{"formula": "AgAuSnO2", "sg": "C2/c", "xc": "r²SCAN", "average distance from Sn to its 2 nearest neighbors [angstrom]": 2.127}